Calculated properties

Formula & Space group & Case & Functional & Remark & Result \\
\hline
MgZrGa$_2$ & No. 123 & neutral interstitial N atom, 32-atom host supercell & PBEsol & - & DOS near E$_F$ (about ±0.4 eV) 0.343 states/eV per atom \\
Ti$_8$Co$_6$PdPt & No. 10 & - & PBEsol & doubtful & DOS near E$_F$ (about ±0.4 eV) 1.206 states/eV per atom; electron spin polarization in an energy window around E$_F$ 2.51 %; max. atomic spin moment m$_s$ 0.746 μB; mixing energy relative to Ti$_4$Co$_3$Pt and Ti$_4$Co$_3$Pd in the R$\bar{3}$m structure 0.922 meV atom⁻¹ \\
CsPbSe$_3$ & No. 2 & - & PBEsol & - & E$_f$ -0.52 eV per atom \\
Zr$_3$GaO & No. 63 & (100) facet, 6.9 Å thick film & r2SCAN & - & DOS near E$_F$ (about ±0.2 eV) 0.717 states/eV per atom \\
Mg$_2$AuAg & - & slab model of the (110) surface, thickness ≈ 9 Å & rev-vdW-DF2 & - & DOS near E$_F$ (about ±0.2 eV) 0.337 states/eV per atom \\
Ti$_7$AgC$_8$ & No. 69 & two solute atoms near each other & SCAN+rVV10 & doubtful: it includes the strain energy of another functional's geometry & energy of the pair relative to the two isolated defects -0.074 eV \\
TaPd$_9$Ga$_2$ & No. 123 & neutral Pd-on-Ta antisite defect, 48-atom host supercell & rev-vdW-DF2 & doubtful: the cells may differ in a second way, such as a distortion that only some of them made, so their differences needn't come from the stated change & DOS near E$_F$ (about ±0.4 eV) 0.641 states/eV per atom \\
Mg$_3$HfTi$_2$N$_6$ & No. 12 & - & HSE06 & - & calculated band gap 1.51 eV \\